DFT results

Si$_{\mathrm{Sn}}^{×}$ (next to 3 Ge and 1 Si) in SnGeSi$_{4}$ [P3m1] (36-atom supercell, elemental reference states) was studied in BEEF-vdW (remark: doubtful: it includes the strain energy of another functional's geometry), where its energy of formation equals -0.77 eV.

Within r2SCAN meta-GGA, W$_{4}$CrNb$_{5}$ [Cm] is found to have a density ρ of 12.64 g/cm3, a mean nearest-neighbour (NN) spacing of 2.720 Å, an a of 13.26 Å, a b lattice parameter of 4.522 Å, a c of 5.541 Å and a lattice parameter β (conventional cell) of 98.03 deg.

Sn substituting for As in H2CuFe2As2O10 [P-1] (1 in 4) was studied in DFT (PBEsol) (remark: not the ground state; doubtful: the cell isn't fully relaxed), where its total magnetic moment per cell equals 17 μ_B and its maximum local spin moment equals 3.796 μ_B.

Mo substituting for Ge in alpha-quartz GeO2 [P3121] (1 in 9) was studied in HSE06 hybrid DFT, where its substitution energy E$_{sub}$ equals 0.94 eV.

Within HSE06 hybrid DFT, S$_{\mathrm{O}}$ (next to 1 Ta) in VTa$_{2}$O$_{6}$ [C2/m] (substituted fraction x = 1/24) is found to have a calculated maximum bandgap in the neighbourhood of the Fermi energy of 2.115 eV, a calculated energy gap between occupied and unoccupied states of 2.115 eV, a total magnetic moment per cell of 12 μ_B and a maximum local spin moment of 2.459 μ_B.

Within PET-OMat-S (machine-learned potential), Vac$_{\mathrm{S}}^{×}$ (3-fold site) in Hg$_{2}$CdS$_{3}$ [C2] (24-atom supercell, elemental reference states) (remark: doubtful: it includes the strain energy of another functional's geometry) is found to have an energy of formation of 1.08 eV.

AlGaAu$_{2}$Ca [P4/nmm] was studied in r2SCAN+SOC, where its atomic volume equals 20.0 Å³ per atom.

Within r2SCAN meta-GGA, Vac$_{\mathrm{Ti}}^{×}$ (8-fold site) in Pt$_{3}$Ti$_{5}$ [P6$_{3}$/mcm] (supercell of 32 atoms) is found to have an average displacement of first-nearest-neighbor atoms away from the defect site of -0.099 Å and a maximum host-atom displacement of 0.337 Å.